formula; symmetry; system; method; result; experimental value
Ga₃Zr; I4/mmm, tetragonal; -; isotropic Eliashberg theory in r²SCAN; superconducting transition temperature from isotropic Eliashberg theory 0.0 K; -
β-silicon nitride; P6₃/m, hexagonal; -; Boltzmann equation in the hybrid HSE06; "relative coherence contribution to the lattice thermal conductivity at 300 K (BTE, HSE06) 0.10 %; lattice thermal conductivity anisotropy ratio κ_max/κ_min at 300 K (BTE, HSE06) 2.36; phonon thermal conductivity κph in the direction where it is lowest, from the Boltzmann equation with HSE06 at 300 K 137.90 W/(m K); mean frequency-normalised phonon linewidth at 300 K from HSE06 Boltzmann transport 0.17 %; mean phonon thermal conductivity at 300 K from Boltzmann transport with the HSE06 hybrid functional 200.31 W/(m K); orientation-averaged phonon thermal conductivity at 300 K for a crystallite size of 20 nm, calculated with the HSE06 hybrid functional 24.6 W/(m K)"; thermal conductivity 20 W/(m K) (ceramic, 300 to 1260 K, hot-pressed, mean over range)
Cu₂SiSe₃; Cc, monoclinic; gap: own, wavelength: 589, thickness: 500; r²SCAN with independent particles and r²SCANh's gap; "polarization anisotropy of the absorption onset 0.18 eV; absorption coefficient at 589 nm 11.15 per μm; theoretical maximum solar cell efficiency for a film 500 nm thick 30.2 %; high-frequency dielectric constant ε∞ in the independent-particle approximation 8.87"; -
gugiaite (BeCa₂Si₂O₇); -; -; DFT-r2SCAN; "density ρ 3.12 g cm⁻³; E_hull (compound itself excluded from the hull) -11 meV/atom; cohesive energy of the solid 6.34 eV per atom"; density 3.113 g/cm³ (gugiaite)